Simulation summary

When orthorhombic Sr2PdO3 (Immm, #71) is calculated with HSE06, the calculated Eg^dir is 2.266 eV.
When orthorhombic ordered GeSe0.25Te0.75 (Pmc21, #26) (+3% biaxial strain in the (001) plane) is calculated with GLLB-SC, the calculated Eg^dir is 0.987 eV.
When cubic MgBe3Se4 (P-43m, #215) (+3% biaxial strain in the (001) plane) is calculated with TASK, the calculated Eg^dir is 3.913 eV.
When monoclinic In2Ga4TeS3Se2 (Cm, #8) is calculated with HSE06+D3, the calculated Eg^dir is 1.986 eV.
When rhombohedral Sn4Te3SeH4I4 (R3m, #160) is calculated with GLLB-SC, the calculated Eg^dir is 0.790 eV.
We ran PBE0 on BaSrCl4 (P4/mmm) and found that its calculated Eg^dir is 7.167 eV.
We ran DD-r2SCANH on YWN3 (C2/c) and found that its calculated Eg^dir is 3.833 eV.
We ran HSE06 on GeTi4S7Se3 (P3m1) (on the lattice of GeSn4S7Se3) and found that its calculated Eg^dir is 0.748 eV.
When a nanosheet of ordered Sn0.5Ge0.5S2 (on the lattice of SnGeSe4) is calculated with HSE06, the calculated Eg^dir is 2.072 eV.
When tetragonal RbNa2AgO2 (I4/mmm, #139) is calculated with r2SCANh, the calculated Eg^dir is 3.415 eV.
When tetragonal Hf2ZrSiSe8 (P-42m, #111) is calculated with HSE12s, the calculated Eg^dir is 0.996 eV and the 50th-percentile optical transition energy is 4.083 eV.
We ran rev-vdW-DF2 on orthorhombic CO (Pnma, #62) (at 2 GPa) and found that its calculated Eg^dir is 4.675 eV.
When CaGa2S4 (I4/m) is calculated with TASK, the calculated Eg^dir is 4.509 eV. Measurements on CaGa2S4 (orthorhombic, Fddd) find a band gap of 4.2 eV.
When triclinic Zn4HgSeTe4 (P1, #1) (+0.8% biaxial strain in the (001) plane) is calculated with r2SCAN0, the calculated Eg^dir is 2.414 eV.
When Zr3S5Se (R3) is calculated with sX-LDA, the calculated Eg^dir is 1.771 eV.
We ran r2SCAN on Be4ZnS5 (I-4m2) and found that its calculated Eg^dir is 3.524 eV.
When cubic PbSiO4 (F-43m, #216) is calculated with DSH, the calculated Eg^dir is 5.946 eV.
When monoclinic RbLiTeBr4Cl2 (C2, #5) is calculated with DD-r2SCANH, the calculated Eg^dir is 4.363 eV.
We ran mTASK on trigonal Zr3TeS5 (P31m, #157) and found that its calculated Eg^dir is 1.851 eV.
We ran GW (G0W0 from PBE) on Sc2O3 (R-3c) and found that its calculated Eg^dir is 6.554 eV. Measurements on Sc2O3 (bixbyite, Ia-3) find a band gap of 6.3 eV.
When monoclinic Pb2Zr3O8 (C2/m, #12) is calculated with PBEsol, the calculated Eg^dir is 3.182 eV.
When triclinic C8H10ClNO (P-1, #2) is calculated with r2SCAN+D3(BJ), the calculated Eg^dir is 3.079 eV.
When Ge4RuP4 (P1) (-1.5% uniaxial strain along [100]) is calculated with HSE06, the calculated Eg^dir is 1.902 eV, the ΔE vs. the undeformed cell is 2.055 meV/atom and the uniaxial stress (tension positive) is -2.396 GPa.
We ran r2SCAN on tetragonal Y2ScBN4 (I-4m2, #119) (remark: doubtful: the gap is so narrow that the bands may be crossed or inverted) and found that its calculated Eg^dir is 0.049 eV.
When trigonal PbSrSc4O8 (P-31m, #162) (on the lattice of BaSrSc4O8) is calculated with DSH, the calculated Eg^dir is 5.502 eV.
When rhombohedral ZnGeO3 (R-3, #148) is calculated with GW (G0W0 from r2SCAN), the calculated Eg^dir is 3.730 eV.
We ran HSE06 on rhombohedral ordered Zn0.6Hg0.4Se (R3m, #160) and found that its calculated Eg^dir is 0.705 eV.
When rhombohedral Al8PAs5Sb2 (R3m, #160) (-0.5% biaxial strain in the (11-20) plane) is calculated with HSE06, the calculated Eg^dir is 1.472 eV, the ΔE vs. the undeformed cell is 0.485 meV/atom and the direction-averaged in-plane stress σip (positive for tension) is -0.774 GPa.
We ran B1WC on monoclinic Sr2Bi2O2Se3 (C2/m, #12) and found that its calculated Eg^dir is 1.954 eV.
We ran DSH on H2CdF4 (C2/m) and found that its calculated Eg^dir is 10.41 eV.
We ran r2SCAN on monoclinic Sr2CaB2Se6 (C2/m, #12) and found that its calculated Eg^dir is 1.984 eV.
When monoclinic MgPbSe2 (C2/m, #12) is calculated with LDA, the calculated Eg^dir is 1.493 eV.